Simulation summary

## TiO₂ glass, reaction Ti-O + H2O → Ti-OH + H-O of one molecule with one Ti-O bond, min. found across such bonds
r2SCAN+rVV10 results
remark: barely checked against measurements; a learned potential made the glass; probably about 0.2 eV too low, to judge by coupled cluster on molecules; the search is unsure in glasses with a metal; the attacked bond doesn't fully break
transition-state energy (relative to the free gas and the empty glass): -0.45 eV

## polar dissociation of an isolated HN₃ molecule to NNN⁺ and H⁻ by electron impact, parent molecule: hydrazoic acid
PBE0-D3(BJ)//ωB97X-D3(BJ) results
remark: not checked against measurements
thermochemical threshold energy at 0 K: 14.09 eV

## aqueous etching reaction in which HF acts with ethanoic acid to split the Si–N bond of Si(NHSiH₃)₂(OH)-NHSiH₃ (a model cluster for Si3N4), associative route in 1 M pre-associated etchant with 3 extra explicit solvent waters, an alternative to the lowest-lying route located
PBE0-D3(BJ)/SMD//B3LYP-D4 results
remark: this method missed its lab check; ωB97M-V's Si-N barriers are far below those from measured etch rates
Gibbs energy barrier at 25 °C (largest rise from the reactants or any minimum reached first): 42.0 kJ/mol

## La2InSi2 (Pbam), r2SCAN structure, axes c < a < b
LAK + Boltzmann transport with a constant mean free path results
remark: the same calculation in r2SCAN missed its lab check; a component's sign depends on the scattering that is assumed; so anisotropic that a polycrystal's value can lie far from the mean
ordinary weak-field Hall coefficient at 295 K (negative if electron-like) (field along a): 1.76 ×10⁻¹⁰ m³/C
ordinary weak-field Hall coefficient at 295 K (negative if electron-like) (field along b): 3.09 ×10⁻¹⁰ m³/C
ordinary weak-field Hall coefficient at 295 K (negative if electron-like) (field along c): 29.6 ×10⁻¹⁰ m³/C
ordinary weak-field Hall coefficient at 295 K (negative if electron-like) (averaged over directions): 11.5 ×10⁻¹⁰ m³/C